Computed values

formula & space group & system & functional & remark & isotropic ¹⁹⁵Pt hyperfine coupling a [MHz] \\
\hline
InGaZnO$_4$ & P2/m, No. 10 & substitutional Pt impurity at the Ga site (Pt$_{Ga}$), Ga and Zn ordered in rows, charge 0, spin 1/2, about Cs symmetry, nucleus: Pt with 5 O at 2.02 to 2.18 Å, part of the defect and with the most spin & DFT-HSE06 & transition-metal guests' couplings missed their lab check; much of the isotropic part may be the PAW potential's error; the orbital term is left out, and may be large & 1032 \\